DFT results

interstitial B at the (101) twin boundary in C54 TiSi2, most stable site, one solute atom per 0.80 nm², with a the shortest axis and c the longest
functional: r2SCAN
closest B-Si separation at the solute atom: 2.00 Å
closest B-Ti separation at the solute atom: 2.49 Å
Bader charge on the B solute atom: -2.38 e
Voronoi volume of the B solute: 9.3 Å3